First-principles data

| crystal | system | theory | principal ¹³C hyperfine value (smallest in size) [MHz] | principal ¹³C hyperfine value (middle in size) [MHz] | principal ¹³C hyperfine value (largest in size) [MHz] | core-polarization part of the isotropic ¹³C hyperfine coupling [MHz] |
|---|---|---|---|---|---|---|
| 4H-silicon carbide | Al-Si pair (Al_Si–Si_C), 4H polytype, charge 0, spin 1/2, on the quasi-cubic site of C and the quasi-cubic site of Si, about C3v symmetry, nucleus: C with 4 Si at 1.87 to 1.89 Å, 5.86 Å from the atom with the most spin, mean of 6 alike | HSE | 1.49 | 1.54 | 3.11 | -0.39 |